According to r2SCAN+rVV10, hexagonal Bi3OTe3 (P6_3/m) has a reflectance at a wavelength of 450 nm of 62 %, a reflectance at a wavelength of 550 nm of 58 %, a reflectance at a wavelength of 633 nm of 55 % and a reflectance at a wavelength of 650 nm of 55 %.
At the r2SCAN+rVV10 level, monoclinic CsYScI6 (C2) shows an electron effective mass along [100] of 1.5 mₑ, an electron mass parallel to the b-axis of 15 mₑ and a conduction-band effective mass normal to the (001) plane of 40 mₑ.
According to r2SCAN meta-GGA, monoclinic PdPt2Ga2 (C2/m) has an average Bader volume per Pd atom of 16.8 Å3, an average Bader volume per Pt atom of 20.2 Å3 and an average Bader volume per Ga atom of 11.2 Å3.
According to r2SCAN meta-GGA, rhombohedral ScMoC2 (R-3m) has a minimum molybdenum–carbon bond distance d_min of 2.18 Å and a minimum scandium–carbon bond distance d_min of 2.29 Å.